Calculated properties

* solid Ga2(C8H18As)2(Et)4 (C8H18As has SMILES CC(C)(C)[As-]C(C)(C)C), hypothetical P2/c molecular crystal with 2 formula units in the primitive cell, packing taken from the In analog: rev-vdW-DF2 mean Ga-C bond length 2.018 Å, mean Ga-As bond length 2.573 Å, shortest intermolecular C-H contact 2.75 Å, shortest intermolecular H-H contact 2.36 Å, shortest intermolecular C-C contact 3.63 Å
* solid Ga(tBu)3, P21/c molecular crystal, 8 f.u. per primitive unit cell, hypothetical packing using the Al analogue as template, disorder reduced to one ordered configuration: rev-vdW-DF2 mean Ga-C bond length 2.040 Å, shortest intermolecular H-H contact 2.14 Å, shortest intermolecular C-H contact 2.88 Å, shortest intermolecular C-C contact 3.56 Å, shortest intermolecular Ga-C contact 2.98 Å